Simulation summary

(001)Si/SiO₂ structure (model no. 2), Si atom (bonded to 2 O at 1.61 to 1.62 Å, 1 Cl at 2.04 Å and 1 Si at 2.36 Å; bonded to the added Cl; 0.8 Å into the Si from the interface) at a regular Si-Si bond with added Cl (charge 0; spin moment 1 μB; 1.0 Å into the Si from the interface) in a stack by DFT-HSE06 (remark: one small model of the interface; the named bond stays whole, and another breaks) => IAO atomic charge of silicon in the electronic ground state 1.22 e
OH⁻ cleavage of the Si-O bond in Si(OSiH₃)₂(OH)-OH, a cluster model of SiO₂, in aqueous solution, 3 additional explicit water molecules, 1 M etchant, associative mechanism by ωB97M-V/SMD//B3LYP-D4 (remark: this method missed its lab check) => electronic energy change on forming the reactant complex from the isolated reactants -94.8 kJ mol⁻¹, electronic energy of the first transition state (Si–O bond formation with hydrogen transfer) with respect to the isolated reactants -42.4 kJ mol⁻¹, ΔE_el(separated reactants → intermediate adduct) -85.5 kJ mol⁻¹, electronic energy of TS2 (Si-O bond cleavage and H transfer) relative to the separated reactants -45.6 kJ mol⁻¹, E_elec(PC) rel. to isolated reactants -92.1 kJ mol⁻¹
−3.0% biaxially strained Si(001)-2×1 with H termination, neutral In atom on Si's site, calculated in a cell of 2.22 square nanometers by RPBE//r2SCAN+rVV10 (remark: r2SCAN+rVV10 missed its lab check) => E_seg (9th → 6th atomic layer), negative when favorable -0.03 eV, segregation energy from the ninth atomic layer to the top atomic layer, with that site's H gone to the gas as ½ H2 (negative if favourable) -0.61 eV
second intermediate in the aqueous cleavage of the Ge-Ge bond of GeH2(GeH3)-GeH3 (a cluster model of germanium) by F⁻, 4 further explicit waters, etchant at 1 mol/L, direct path with no adduct; at this point: with the bond broken and a new group on the center by B3LYP-D4/C-PCM => Ge–Ge(leaving group) distance 4.628 angstrom
bare Ge(100), with buckled dimers (p(2×2)), band of the symmetric C-H stretch of CH3 bonded to N (5 modes per cell) at the reacting site after the step Hf(NMe2)4 → Hf(NMe2)3* + NMe2*, 1.3 nm² cell by DFT-PBEsol (remark: another conformer than in r2SCAN+rVV10; the product may have lower forms) => mean harmonic wavenumber weighted by IR intensity 2857 cm⁻¹
slab model of the monoclinic ZrO₂ (001) surface (P21/c, free-standing, 6 cation layers), 2 × 1 lateral supercell, no passivation, Al_Zr ×2 and V_O ×1 per 54 Å² cell, dopants in the mid-slab layers by r2SCAN+rVV10 (remark: not checked against measurements; the doped film is only metastable; the k-mesh can miss a band edge) => ionisation potential averaged over the two faces 8.21 eV, average electron affinity (EA) of the top and bottom surfaces 3.91 eV, calculated band gap E_g (counting any surface states) 4.30 eV
bare 2×2 adatom–rest-atom reconstructed (111) face of Si, C atom (bonded to H and 2 C, and to Si of the surface) of intact adsorbed pyridine, surface coverage 0.65 nm⁻² by r2SCAN ΔSCF on r2SCAN+rVV10 geometries (remark: the real surface's full reconstruction is left out) => E_B(C 1s) (adsorbate-free surface E_vac = 0, calibrated to one experimental line) 289.12 eV
VSi₂ [P6₂22, #180], suspended 0.97 nm diameter [21̄1̄0]-oriented nanowire, modeled as a periodic V₉Si₁₈ cell of 27 atoms by PBEsol on rescaled r2SCAN geometries (remark: this method missed its lab check on elements' work functions; partly reconstructed from the ideal cut) => Φ 4.51 eV
monoclinic ZrO2 [P21/c], Hf on Zr's site next to Ti on Zr's site, charge -1, spin 1/2, about C1 symmetry, nucleus: O with 1 Hf at 2.12 Å, 1 Ti at 2.18 Å and 2 Zr at 2.23 Å, 2.18 Å from the atom with the most spin by DFT-HSE06 => ¹⁷O HFC principal value A_ii (lowest in magnitude) -2.60 MHz, principal component of A(¹⁷O) with the second-largest magnitude 3.19 MHz, principal component of A(¹⁷O) with the largest absolute value 4.13 MHz, core-polarization contribution to the ¹⁷O isotropic hyperfine coupling constant 0.39 MHz
interstitial C near the interface of amorphous HfO2 on amorphous InGaZn4O7, 4.3 Å into the amorphous HfO2 from interface 1, bonded to 3 O at charge +4, bonded to 1 Hf + 2 O at charge +2 by DFT-HSE06 (remark: one site in one model) => net spin magnetic moment in charge state +4 0.00 μB, shortest interatomic distance from the C atom to a bonded neighbour, O, charge state +4 1.231 angstrom, intrinsic atomic orbital charge, C atom, q = +4 0.73 e
reaction NiH(tmeda)Cl* → Ni(tmeda)Cl* + H* on Al-terminated Ni2Al3(10-11), tmeda: tetramethylethylenediamine by r2SCAN+rVV10//rev-vdW-DF2 (remark: this method puts whole depositions too far uphill) => reaction energy at infinite separation of the adsorbed species 0.06 eV
a C vacancy near the interface of SiO2 on 4H-SiC(11-20), 2.3 Å into the 4H-SiC from interface 1, at a site bonded to 4 Si by HISS (remark: one site in one model; involves a charge that breaks a bond of the interface's own; the same calculation in HSE06 missed its lab check) => -1/-2 trap level above the valence band edge of 4H-SiC 3.58 eV
bare WC(0001), ending in W, ordered monolayer of the amine C10H6F17N (R-NH2 → RNH2*, R = 1H,1H,2H,2H-perfluorodecyl), molecular coverage 2.73 nm⁻², 1 per periodic cell by optB88-vdW on rev-vdW-DF2 geometries (remark: not checked against measurements; noisy by about 0.05 eV) => φ (uncoated substrate) 5.08 eV
Mo [Im3̄m, #229], pair of substitutional Si and Cl atoms on the Mo sublattice, supercell with 108 lattice sites by DFT-r2SCAN => Si–Cl distance in the lowest-energy configuration found 3.15 angstrom
SiH₃Cl on Si-terminated CoSi₂(111) with 1.8 preadsorbed PF₃ per nm², 1.12 nm² of surface per periodic cell by optB88-vdW//rev-vdW-DF2 (remark: the same calculation in rev-vdW-DF2 missed its lab check on clean surfaces) => adsorbate binding energy (negative = attractive) -0.44 eV, shift in adsorption energy vs. the clean surface (positive if weaker) -0.08 eV
CHCHCHC on the (101) face of Al/Cu-terminated θ-CuAl₂ by rev-vdW-DF2 => net Bader charge of the adsorbate -2.56 e, ΔΦ (after minus before adsorption) at one adsorbate per 1.41 nm² -0.19 eV, top harmonic vibrational frequency of the adsorbed species 3051 cm⁻¹
non-crystalline In-Zn oxide of metal composition In:Zn = 2:1, Zn atom (bonded to 4 O; 3.97 Å from the defect) at an O vacancy (charge +2; the missing O was bonded to 3 In and 1 Zn; nearest metals Zn at 2.1 Å, In at 2.4 Å, In at 2.5 Å, In at 3.0 Å and Zn at 3.7 Å) by LAK on r2SCAN geometries (remark: such values missed their lab check; a learned potential made the glass; includes a lasting rearrangement of the glass) => nuclear quadrupole coupling constant C_Q of ⁶⁷Zn 24.4 MHz
interstitial oxygen just below the ruthenium (101̄1) surface, weakest-bound O at 15.1 atoms/nm² (10/cell), most stable subsurface site at depth ≤ 2.15 Å, others still adsorbed by BEEF-vdW on rescaled rev-vdW-DF2 geometries (remark: the same calculation in rev-vdW-DF2 missed its lab check on pure metals) => energy referenced to oxygen adsorbed on the surface 1.00 eV
AlH(CH₃)₂* → Al(CH₃)₂* + H* on the Al-terminated Al₃Ta(110) surface with 3.6 N(CH₃)₂/nm² preadsorbed, 1.4 nm² of surface per periodic cell by harmonic transition-state theory on r2SCAN+rVV10//rev-vdW-DF2 (remark: the same calculation in rev-vdW-DF2 missed its lab check on clean surfaces' barriers; the layer rearranges into a higher form than its reference, and a lower one may exist) => log₁₀(k_−1/s⁻¹), reverse step, per site with θ = 1 for each reacting adsorbate, T = 300 °C 6.7
amorphous In-Ga-Zn oxide (In:Ga:Zn = 2:1:2), O atom (neighbours Zn at 1.97 Å (which has 4 O), In at 2.04 Å (6 O), In at 2.09 Å (5 O)), defect-free, quenched sample 6, 1 eV broadening, energy scale calibrated to ZnO's measured peak by LAK with a full core hole on r2SCAN geometries (remark: such values missed their lab check; a learned potential made the glass) => O K-edge onset energy (σ = 0.25 Mb) 531.65 eV, O K-edge XAS centroid (528–548 eV) 538.22 eV, X-ray absorption peak energy E_p (O K edge, 1st of 3 peaks) 533.2 eV, E_peak (O K-edge XAS, 2nd of 3 peaks) 538.8 eV, O K-edge absorption peak energy (3rd of 3 peaks) 543.0 eV
the reaction ZrHI3* + H* → ZrI3* + H2* on Al-terminated D023-ZrAl3(110) by rev-vdW-DF2 (remark: the saddle is only one stage's, and another may be higher; a lower path, on which other bonds change too, may exist; DFT didn't follow the whole path) => stretched Zr-H bond length in the TS geometry (bond breaking) 2.73 angstrom, length of the forming H-H bond at the TS 0.76 angstrom, transition-state imaginary-mode wavenumber with immobile slab atoms, sign dropped 237 cm⁻¹, net QTAIM charge on the adsorbate in the transition state -0.65 e, zero-point energy correction to the forward activation energy -0.02 eV
the gas-phase ion-pair formation e⁻ + TaCl4(OSiH3) → TaCl3(OSiH3)⁺ + Cl⁻ + e⁻ by CCSD(T)//ωB97X-D3(BJ) (remark: not checked against measurements) => thermochemical threshold E_th(0 K) 6.81 eV
HfZrO4 [Pc], Al on Hf's site next to N on O's site, polar orthorhombic phase, Hf and Zr in alternate (001) planes, charge -1, spin 1/2, on the O site with 2 Hf and 1 Zr at a mean 2.11 Å, about C1 symmetry, nucleus: O with 1 Hf at 2.02 Å and 2 Zr at 2.02 to 2.12 Å, 2.9 Å from the atom with the most spin by PBEsol on HSE06 geometries (remark: this charge is never the stable one) => ¹⁷O Fermi contact term -5.72 MHz, ¹⁷O anisotropic hfi parameter (A∥ − a)/2 -3.15 MHz, ¹⁷O quadrupole coupling constant -1.03 MHz, spin density integrated over the atom's Voronoi cell 0.020 electrons
layered perovskite Sr₅Ti₄O₁₃ (Ruddlesden-Popper) with 2 La and 2 Na in place of Sr for every 2 formula units, most stable ordering found, relaxed to zero stress, space group P1, a ≤ b in the undistorted Ruddlesden-Popper cell, single domain at 0 K, clamped lattice by r2SCAN+rVV10 with PBEsol's Born charges and ε∞ (remark: this method missed its lab check; a very soft mode makes the permittivity uncertain along one axis; its symmetry isn't settled; its force constants are noisier than usual) => minimum eigenvalue of the total (electronic + ionic) dielectric tensor 27.1, second-largest principal static dielectric constant 116, lower bound on the highest principal static permittivity 170